First-principles data

1. diamond cubic Si in Fd-3m, complex formed by Sn on a lattice site and the Si self-interstitial, charge +1, spin 1/2, about Cs symmetry, nucleus: Si with 4 Si at 2.35 to 2.36 Å, 4.5 Å from the atom with the most spin, mean of 2 alike: r²SCAN on HSE06 geometries (remark: this charge is never the stable one; the isotropic part lacks core polarization) ²⁹Si isotropic hyperfine coupling constant -67.0 MHz, axial spin-dipolar term b of the ²⁹Si A-tensor (A∥ = a_iso + 2b) -2.23 MHz
2. zinc-blende SiC, N at an interstitial site, 3C polytype, charge +2, spin 1/2, about C2v symmetry, nucleus: Si with 4 C at 1.84 to 1.89 Å, 2.65 Å from the atom with the most spin, mean of 2 alike: HSE (remark: the isotropic part lacks core polarization) ²⁹Si isotropic hyperfine coupling constant -42.1 MHz, axial spin-dipolar term b of the ²⁹Si A-tensor (A∥ = a_iso + 2b) -14.2 MHz